Computed values

Q: What does DFT-PBE give for Zr4C3N (R-3m, no. 166)?
A: The volume per atom is 13 Å3/atom.

Q: What does DFT-PBEsol give for W2Rh2C (R-3m) (-2.25% biaxial strain in the (0001) plane)?
A: The lattice strain Δd/d_0 of the (0001) planes is 1.720 %.

Task: estimate the TPSS result for 4H-elemental silicon.
Answer: calculated band gap 0.7 eV
Experimentally, Si (α) has a band gap of 1.1 eV.

Task: estimate the HSE06@PBE result for LaBi5Al2O12 (Cm, no. 8).
Answer: calculated lowest direct bandgap 3.901 eV

Q: What does SevenNet-l3i5 (machine-learned potential) give for GeZrO4 (Pmn21)?
A: The formation enthalpy is -2.4 eV per atom.

Task: estimate the DFT-PBE result for LiLaTe2O8 (I-4, no. 82).
Answer: calculated lowest direct bandgap 2.250 eV

Task: estimate the DFT-PBE result for ordered Zr0.75Hf0.25O2 (Amm2, no. 38) (remark: doubtful: it includes the strain energy of another functional's geometry).
Answer: formation enthalpy -3.4 eV per atom

Q: What does MS2 give for TaVCo6 (P-6m2, no. 187) (at 4 GPa)?
A: The near-Fermi-level density of states (DOS, window half-width ≈ 0.2 eV) is 0.689 states/eV per atom.